Simulation summary

| formula | system | theory | remark | areal density of contacts from the film's Zr to the electrode's Mo [per nm²] | shortest length of contacts from the film's Zr to the electrode's Mo [Å] | mean length of contacts from the film's Zr to the electrode's Mo [Å] |
|---|---|---|---|---|---|---|
| short-circuited Mo(110)/Hf0.5Zr0.5O2(001)/Mo(110) capacitor with a polar Pca2_1 film | 8 cation planes thick, ordered alloy, bcc Mo strained to fit the film, abrupt single-domain model, polarization counted from cubic fluorite, with V in place of all the outermost cations and 1/2 O added for each outermost cation at its top interface, polarized away from the top interface, at the interface that the polarization points toward | r2SCAN+rVV10 | not checked against measurements; the film reconstructed here | 13.9 | 2.81 | 3.19 |